Na4Br3F (space group Pm-3m) was studied in DFT (PBE) (remark: doubtful), where its hole mass (harmonic mean over directions) equals 1.856 m_e.

Within MACE-MPA-0 (machine-learned potential), La$_4$TeS$_3$O$_4$ (space group Cm) is found to have a shear modulus (Hill average) of 33.26 GPa, a Young's modulus (Hill average) of 88.61 GPa, a highest zone-centre vibration of the computed cell of 456.1 cm⁻¹, an energy of mixing from LaSO and LaTeO in the Cmce structure of -3.082 meV/atom, a Poisson's ratio (Hill average) of 0.332 and a longitudinal speed of sound in a polycrystal of 4.833 km/s.

NiAs-type AuSn(10$\bar{1}$0) (film thickness 11.3 Å) was studied in DFT (PBEsol), where its surface energy equals 0.7 J/m2.

Within MACE-MPA-0 (machine-learned potential), a gold substitutional in Ag (space group Fm$\bar{3}$m) (1 in every 27 substituted) is found to have a substitution energy of -0.2 eV.

NiPt$_3$Si$_4$ (space group Pm) was studied in DFT (r2SCAN), where its lattice constant a equals 5.463 Å, its lattice constant b equals 3.548 Å, its lattice constant c equals 5.911 Å and its β of the conventional cell equals 90.19 °.

Within DFT (LDA), HfZrC$_2$(110) (space group P4/mmm) (film thickness 9.3 Å) (remark: doubtful: it includes the strain energy of another functional's geometry) is found to have a surface energy of 2.1 J/m2.

Sn$_3$Si$_3$Ge$_2$ (space group P1) was studied in optB86b-vdW (remark: doubtful: it includes the strain energy of another functional's geometry), where its energy of mixing from Sn3Ge5 and Sn3Si5 in the R3 structure equals 7.377 meV/atom.

Ga$_3$PSb$_2$(100) (space group Imm2) (film thickness 6.2 Å) was studied in DFT (r2SCAN), where its theoretical band gap equals 0.4 eV.